Task: estimate the HSE06 on r2SCAN geometries result for an In atom (bonded to 5 O; to 6 O without the defect; 2.57 Å from the defect) at an O vacancy holding two H (charge +2; as one H on metal and a hydroxyl; the missing O was bonded to 4 In; nearest metals In at 2.3 Å, In at 2.3 Å, In at 2.3 Å, In at 2.6 Å and Ga at 3.6 Å) in amorphous InGaZnO4 of low density (5.53 g/cm³) (remark: such values missed their lab check, which had only other elements; a learned potential made the glass).
Answer: ¹¹⁵In quadrupole coupling C_Q (eQV_zz/h) 352 MHz